Simulation summary

| Compound | Symmetry | Case | Theory | Directionally averaged hole effective mass (harmonic mean) [m_e] |
|---|---|---|---|---|
| Ti4PbCaBa2O12 | Fmm2 | - | r2SCAN meta-GGA | 1.783 |
| SnZr2Hf2S10 | C2/m | - | DFT-LDA | 0.864 |
| ZrHfS3Se | C2/m | atomically thin sheet, N = 2 layers | r²SCAN+D3(BJ) | 0.251 |
| ThOPo | P4/nmm | atomically thin sheet, N = 2 layers | r²SCAN+D3(BJ) | 0.252 |